Simulation summary

Ba5SrMg4 (100) surface in P4/mmm, terminated by SrMg4 over 5 Ba and, on the other side, terminated by 5 Ba over SrMg4 by r²SCAN => average surface energy of the two slab faces 0.50 J m-2, average tensile surface stress (τ11 + τ22)/2 0.3 N/m
Ga27As26N in P1, arsenic antisite on the nitrogen site, at the defect's most favorable μ limit by r2SCAN with HSE06 band edges (remark: Its formation energy is below zero at every Fermi level, so either the crystal takes up this defect in bulk, or a competing phase that would limit it isn't listed) => defect formation enthalpy with the Fermi energy at midgap -1.28 eV
Ti2Ir2BiAs in Pm, carbon on the arsenic site, Wyck. 1a, frac. coords. 0.99 0 0.51 by r2SCAN with HSE06 band edges (remark: further charges may be stable) => charge-state transition level (0/-) referenced to the VBM 0.31 eV, charge-state transition level (0/-) under the CBM 0.93 eV
BaSnS3 in Pnma, nitrogen on the sulfur site, growth environment most conducive to this defect, lattice site 4c (0.47, 0.25, 0.1) by r2SCAN+rVV10 with HSE06 band edges (remark: further charges may be stable) => defect formation enthalpy with the Fermi energy at midgap 3.14 eV